Simulation summary

SnO2 (P42/mnm) with V on 4.17% of the Sn sites (1.1×10²¹ cm⁻³) (periodic array of neutral dopants, at the undoped r2SCAN lattice, no spin-orbit coupling) was studied in TASK on r²SCAN geometries (remark: not checked against measurements), where its magnetic moment per impurity atom equals 1 μB, its on-site magnetic moment of vanadium equals 1.12 μB and its magnetic moment on the atoms neighboring V equals -0.22 μB. Ge (Fd-3m) with V on 3.12% of the Ge sites (1.4×10²¹ cm⁻³) (periodic array of neutral dopants, at the undoped r2SCAN lattice, no spin-orbit coupling, conduction band edge taken at L) was studied in TASK on r²SCAN geometries (remark: not checked against measurements), where its magnetic moment per impurity atom equals 2.35 μB, its on-site magnetic moment of vanadium equals 2.41 μB and its magnetic moment on the atoms neighboring V equals -0.23 μB. Within LAK on r²SCAN geometries, Zn2SnO4 (P4122) with a 3.12% W fraction on the Zn sublattice (7.7×10²⁰ cm⁻³) (periodically repeated neutral dopants, site with 6 O neighbors and point symmetry 2, r2SCAN lattice constants of the pristine host, no SOC) (remark: not checked against measurements) is found to have a magnetic moment per impurity atom of 3.02 μB, an on-site magnetic moment of tungsten of 2.32 μB and a magnetic moment on the atoms neighboring W of 0.13 μB. rutile GeO2 (P42/mnm) doped with Ta on 6.25% of the Ge sites (2.2×10²¹ cm⁻³) (neutral dopants in a periodic supercell, undoped r2SCAN lattice parameters, without SOC) was studied in HSE06 on r²SCAN geometries (remark: not checked against measurements), where its magnetic moment per impurity atom equals 1 μB, its on-site magnetic moment of tantalum equals 0.72 μB and its magnetic moment on the atoms neighboring Ta equals -0.06 μB. Within r2SCAN, rutile GeO2 (P42/mnm) doped with Ta on 4.17% of the Ge sites (1.5×10²¹ cm⁻³) (neutral dopants in a periodic supercell, undoped r2SCAN lattice parameters, without SOC) (remark: not checked against measurements; dopant states pin the Fermi level, so the carrier count is an estimate) is found to have a magnetic moment per impurity atom of 0.86 μB, an on-site magnetic moment of tantalum of 0.60 μB and a magnetic moment on the atoms neighboring Ta of -0.05 μB. Within HSE06 on r²SCAN geometries, V-doped Ge (Fd-3m, 6.8×10²⁰ cm⁻³, 1.56 at.% substitutional V) (periodic dopants in charge state q = 0, undoped lattice parameters from r2SCAN, w/o SOC, CB edge taken as E_c(L)) (remark: not checked against measurements; unreliable, as the coarse k-mesh may polarize the carriers falsely) is found to have a magnetic moment per impurity atom of 2.99 μB, an on-site magnetic moment of vanadium of 2.24 μB and a magnetic moment on the atoms neighboring V of -0.12 μB.